Simulation summary

With r2SCAN, we obtain for slip by 1/6[11-2] on (111) in Rh (space group Fm-3m) (under 2% compressive biaxial strain in the plane) (remark: not checked against measurements) an unstable stacking fault energy γ_usf with relaxation only normal to the slip plane of 492 mJ/m², a normalised shear displacement at the peak of the γ-line, out-of-plane relaxation only of 0.57, a peak restoring shear stress from the GSFE curve, normal-only relaxation of 9.26 GPa and a GSFE at full slip (normal relaxation only) of 261 mJ/m².

With PBEsol on r2SCAN geometries, we obtain for slip by 1/3[11̄00] on the (0001) plane in CSi (space group P6₃mc, hexagonal) (6H polytype, glide set, 2% biaxial compressive strain in-plane) (remark: not checked against measurements) an unstable stacking fault energy γ_usf with relaxation only normal to the slip plane of 3253 mJ/m² and a GSFE at full slip (normal relaxation only) of 3.2 mJ/m².

With PBEsol on r2SCAN geometries, we obtain for slip by 1/6[112̄] on the (111) plane in GaSb (space group F4̄3m, cubic) (glide-type plane, not shuffle) (remark: not checked against measurements) an unstable stacking fault energy γ_usf with relaxation only normal to the slip plane of 1056 mJ/m² and a GSFE at full slip (normal relaxation only) of 48.8 mJ/m².

With LDA on r2SCAN geometries, we obtain for slip by 1/2[11̄0] on the (111) plane in AsGa (space group F4̄3m, cubic) (shuffle-type slip plane) (remark: not checked against measurements) an unstable stacking fault energy γ_usf with relaxation only normal to the slip plane of 1202 mJ/m².

Calculations on slip by [100] on (010) in Ag3Sn (space group Pmmn) (between atomic planes 2.40 Å apart, axes b < c < a) with PBEsol on r2SCAN geometries (remark: not checked against measurements) yield an unstable stacking fault energy γ_usf with relaxation only normal to the slip plane of 423 mJ/m².

Calculations on slip by 1/2[1-10] on (111) in Si (space group Fd-3m) (in the shuffle set) with r2SCAN (remark: not checked against measurements) yield an unstable stacking-fault energy, also relaxed sideways of 1771 mJ/m² and a normalised shear displacement at the peak of the γ-line, relaxed laterally and along the normal of 0.5.

With r2SCAN, we obtain for slip by [001] on (100) in RhAl (space group Pm-3m) (remark: not checked against measurements) an unstable stacking fault energy γ_usf with relaxation only normal to the slip plane of 1704 mJ/m², a normalised shear displacement at the peak of the γ-line, out-of-plane relaxation only of 0.5 and a peak restoring shear stress from the GSFE curve, normal-only relaxation of 21.16 GPa.

With r2SCAN, we obtain for slip by 1/2[11̄1] on the (110) plane in Si₂W (space group I4/mmm, tetragonal) (glide-plane interlayer distance 2.20 Å, compressed 3% perpendicular to the slip plane, enthalpy at that constant normal stress) (remark: not checked against measurements) an unstable stacking fault energy γ_usf with relaxation only normal to the slip plane of 2871 mJ/m², a normalised shear displacement at the peak of the γ-line, out-of-plane relaxation only of 0.27 and a peak restoring shear stress from the GSFE curve, normal-only relaxation of 36.63 GPa.

With LDA on r2SCAN geometries, we obtain for slip along [0001] on the (112̄0) plane of AuSn (space group P6₃/mmc, hexagonal) (slip between atomic layers separated by 2.18 Å) (remark: not checked against measurements) an unstable stacking-fault energy, also relaxed sideways of 536 mJ/m².

Calculations on slip by 1/6[112̄] on the (111) plane in BeSe (space group F4̄3m, cubic) (twinning GSFE path, glide set, starting from a crystal with an intrinsic stacking fault on the adjacent plane) with r2SCAN (remark: not checked against measurements) yield a γ_usf above the defect-free crystal, relaxed only along the plane normal of 1001 mJ/m², a normalised shear displacement at the peak of the γ-line, out-of-plane relaxation only of 0.5, a peak restoring shear stress from the GSFE curve, normal-only relaxation of 15.30 GPa and a γ at the end point of the slip curve, zero at the perfect crystal, atoms relaxed only perpendicular to the slip plane of 34.8 mJ/m².

Calculations on slip by 1/2[11̄0] on the (110) plane in HfN (space group Fm3̄m, cubic) (εzz = +3% (z ∥ plane normal), enthalpy at the corresponding fixed σzz) with RPBE on r2SCAN geometries (remark: not checked against measurements) yield an unstable stacking fault energy γ_usf with relaxation only normal to the slip plane of 688 mJ/m².

With RPBE on r2SCAN geometries, we obtain for slip by 1/2[1-10] on (110) in PtAl2 (space group Fm-3m) (between atomic planes 2.09 Å apart) (remark: not checked against measurements) an unstable stacking-fault energy, also relaxed sideways of 766 mJ/m².